| Crystal | Space group | Functional | Remark | Energy of mixing from CaO and CdO in the Fm-3m structure [meV/atom] |
|---|---|---|---|---|
| CaCd3O4 | Pm-3m | LDA | doubtful: it includes the strain energy of another functional's geometry | -14.8 |